Calculated properties

monoclinic K₂OsBr₄Cl₂ (space group C2/m, monoclinic)
functional: r2SCAN+rVV10 shifted to the HSE06 gap
static index of refraction (electronic only): 2.03
ε_∞: 4.12
refractive index n (λ = 589 nm): 2.20
Δn(λ → ∞): 0.029
refractive-index anisotropy at 589 nm: 0.118
photon energy at which the direct absorption coefficient reaches 1 μm⁻¹: 2.64 eV

Li3Au4Al (space group I4/mmm)
functional: DFT (r2SCAN)
atomic volume: 14.9 Å^3/atom

monoclinic Nb₂Te₃ (space group P2₁/m, monoclinic)
functional: DFT (r2SCAN)
ratio of absorption cross-section to particle volume for a small sphere suspended in water at wavelengths of 400 to 700 nm: 10 μm²/μm³
ratio of absorption cross-section to particle volume for a small sphere suspended in water at wavelengths of 700 to 1350 nm: 5.4 μm²/μm³

MnFe3Pt12 (space group P4/mmm)
functional: DFT (r2SCAN)
compression modulus: 243 GPa

monoclinic NaGa(SO₄)₂ (space group C2/m, monoclinic)
functional: DFT (r2SCAN)
modulus of the gallium nuclear quadrupole coupling e²Qq/h: 8.08 MHz
highest Ga NQR frequency: 4.37 MHz
principal component of the electric field gradient at the sulfur site: -3.30 ×10²¹ V/m²
η_Q(S): 0.23
modulus of the sulfur nuclear quadrupole coupling e²Qq/h: 5.53 MHz
highest S NQR frequency: 2.79 MHz

hexagonal LaIr₃Si₂ (space group P6/mmm, hexagonal)
functional: DFT (r2SCAN)
formation enthalpy: -1.01 eV per atom

rhombohedral KNpCl₆ (space group R3̄, rhombohedral)
functional: r2SCAN+rVV10
modulus of the chlorine nuclear quadrupole coupling e²Qq/h: 12.1 MHz
highest Cl NQR frequency: 6.35 MHz

KAgClF (space group P63mc)
functional: r2SCAN+rVV10
hole effective mass in the ab plane: 1.1 m0
m*_h,∥c: 31 m0

orthorhombic Ca₆Rh₂Pt (space group Immm, orthorhombic)
functional: DFT (r2SCAN)
Ca 3d PDOS at E_F (states/eV/Ca atom): 0.38
Rh 4d PDOS at E_F (states/eV/Rh atom): 0.42
Pt 5d PDOS at E_F (states/eV/Pt atom): 0.13

trigonal NaSrYH₆ (space group P3, trigonal)
functional: DFT (r2SCAN)
stiffness matrix element C15: 1.7 GPa

orthorhombic Mg₃CuAu₂ (space group Cmmm, orthorhombic)
functional: DFT (r2SCAN)
average Bader volume of Mg: 5.7 Å³
average Bader volume of Cu: 23.2 Å³
average Bader volume of Au: 30.1 Å³

tetragonal Mg₂ZrRh₄Sn (space group P4/mmm, tetragonal)
functional: DFT (r2SCAN)
free-carrier plasma energy without interband screening: 3.37 eV
lowest unscreened intraband plasma energy over electric-field directions: 3.21 eV
ħω of the lowest plasmon: 15.42 eV
fraction of incident sunlight absorbed by an opaque specimen: 47 %
visible light transmission (VLT) through a 10 nm film: 22 %
width of the photon-energy range with hyperbolic dispersion: 0.00 eV